Calculated properties

V$_2$ULi$_2$Se$_6$ [C2/m] / DFT (r2SCAN) / enthalpy of formation: -1.3 eV/atom
In$_4$Se$_3$S [P6$_3$mc] / hybrid DFT (HSE06) / calculated E$_g$: 1.3 eV
Pt$_7$Li [Fm-3m] / DFT (r2SCAN) / unscreened plasma energy of the conduction electrons: 7.03 eV / LSPR quality factor −ε′/ε″ (λ = 633 nm): 1.2 / fraction of incident sunlight absorbed by an opaque specimen: 19 % / visible light transmittance of a 10 nm film: 20 % / mean imaginary part of the interband dielectric function from 800 to 2500 nm: 54
Pa$_2$O$_2$Se$_2$S [R-3m] / hybrid DFT (HSE06) / calculated smallest valence-to-conduction band separation at the same k-point: 1.23 eV / calculated band-gap energy (incl. SOC): 1.05 eV / calculated lowest direct energy gap with spin–orbit effects: 1.05 eV